Computed values

r2SCAN+rVV10 gives the ligand transfer F* + Al(C2H5)3 → C2H5* + AlF(C2H5)2, which hands C2H5 to a top In atom (originally bonded to 3 O and 3 F) on fluorinated In2O3(111) surface of the bixbyite phase at a F coverage of 3.4 nm⁻² (cell area 1.78 nm²) a length of the new C-In bond in the product of 2.20 Å.